crystal  space group  system  experiment  functional  remark  result
rock-salt BaO  Fm-3m, no. 225  -  formation enthalpy -548.1 kJ/mol (cubic, 298 K), cohesive energy 5.0837 eV per atom (0 K)  the RPA on formation and cohesion (on r²SCAN's orbitals)  -  energy of formation from the elements within the RPA -2.81 eV/atom; RPA atomization energy per atom 4.93 eV/atom
Li2MgGeTe4  I-4  -  -  r2SCAN  -  net spin moment 0.00 Bohr magnetons per atom
RbHCl₂  I4/mcm, no. 140  (112) surface  -  r2SCAN  -  specific surface energy 0.13 J m-2
V₃Se₂  I4/mmm, no. 139  -  -  r²SCAN+rVV10  the magnetic order is undecided  net spin moment 0.00 Bohr magnetons per atom
NiSiO₃  C2/c, no. 15  (110) surface  -  r²SCAN+U  -  specific surface energy 1.07 J m-2
Bi₆TaO₁₂  R-3, no. 148  -  -  r2SCAN  -  formation energy per atom -1.58 eV/atom
ScRuSi  Pnma, no. 62  -  -  r2SCAN  -  density ρ 6.04 g/cm3; energy above the convex hull of competing phases 32 meV/atom; energy of cohesion 5.93 eV/atom; DOS(EF) 0.81 per eV per atom
Pb₃Ti₂O₇  I4/mmm, no. 139  -  -  r²SCAN+rVV10  -  net spin moment 0.00 Bohr magnetons per atom
YBiO₄  P2/c, no. 13  (010) surface  -  r2SCAN  -  specific surface energy 1.03 J m-2
CuGa3As2Se2  P-4m2  -  -  HSE06  -  computed minimum direct energy gap 1.04 eV
FeBe₃  Pm-3m, no. 221  (110) surface  -  r2SCAN  -  work function Φ 4.63 eV
ordered Cd₀.₅Zn₀.₅S  P-4m2, no. 115  (001) surface  -  r2SCAN  -  specific surface energy 0.66 J m-2
LiPdH₃  Pm-3m, no. 221  -  -  r2SCAN  -  formation energy per atom -0.30 eV/atom
Cd₂SbAs₂Cl  C2/c, no. 15  -  -  r²SCAN+rVV10  -  shear elastic modulus 15 GPa; Young's modulus E 40 GPa
La₂Mn₃IrSi₄  P-4m2, no. 115  -  -  r2SCAN  -  net spin moment 0.36 Bohr magnetons per atom
Ca₂Al₂O₅  Ima2, no. 46  -  density 3.481 g/cm³ (X-ray density)  r2SCAN  -  density ρ 3.50 g/cm3; energy above the convex hull of competing phases -1 meV/atom; energy of cohesion 6.15 eV/atom
Sc₂HfN₃  P-3m1, no. 164  -  -  r2SCAN  -  density ρ 7.52 g/cm3; energy above the convex hull of competing phases 13 meV/atom; energy of cohesion 6.95 eV/atom; DOS(EF) 0.17 per eV per atom
Zr5H8  I4/m  -  -  r2SCAN  -  mass loss as H₂ in the first decomposition step 0.65 %
P₂Br₄  P-1, no. 2  (111) surface  -  r²SCAN+D4  -  specific surface energy 0.10 J m-2
TiMn  Pm-3m, no. 221  transition: Curie  -  r²SCAN disordered spins  -  Curie temperature TC in the mean-field approximation from the spin-disordered state 821 K
SiAs4Te7  P-3m1  -  -  vdW-DF-cx  -  net spin moment 0.00 Bohr magnetons per atom
SrCu₂O₂  I4₁/amd, no. 141  -  -  PBEsol  -  net spin moment 0.00 Bohr magnetons per atom
Pt₄Si  P4/nmm, no. 129  (111) surface  -  r2SCAN  -  work function Φ 5.21 eV
La₂Ni₂Ge  Immm, no. 71  (001) surface, treated as non-magnetic  -  r2SCAN  -  work function Φ 1.98 eV